Simulation summary

## Sn3PS4F3 (R3, #146), neutral H(i) defect, cell size N_atoms = 33
DFT-PBEsol results
largest atomic shift in the host crystal: 2.346 Å

## NbLaSi3 (P6_3/mmc, #194), neutral Nb(i) defect, cell size N_atoms = 30
DFT-r2SCAN results
largest atomic shift in the host crystal: 0.791 Å

## AgBa6N (R-3, #148), neutral B(i) defect, cell size N_atoms = 32
DFT-PBEsol results
largest atomic shift in the host crystal: 1.207 Å

## Rh3TiZr2 (Immm, #71), neutral Zr(i) defect, cell size N_atoms = 36
DFT-r2SCAN results
largest atomic shift in the host crystal: 1.276 Å

## AlZr2Sc (P4/mmm, #123), neutral N(i) defect, cell size N_atoms = 32
DFT-r2SCAN results
largest atomic shift in the host crystal: 0.031 Å

## LuNa3Cl6 (R-3, #148), neutral Cl(i) defect, cell size N_atoms = 30
DFT-r2SCAN results
largest atomic shift in the host crystal: 1.927 Å

## Y3O (P6322), neutral C interstitial, 24-atom cell
DFT-r2SCAN results
largest atomic shift in the host crystal: 0.107 Å

## VPt14Zn (P4/mmm), neutral O interstitial, 32-atom cell
DFT-r2SCAN results
largest atomic shift in the host crystal: 0.564 Å